r²SCAN predicts that ordered Zr0.75Ti0.25S2 (P1) has a mean distance from Zr to its 7 nearest neighbours of 2.615 Å.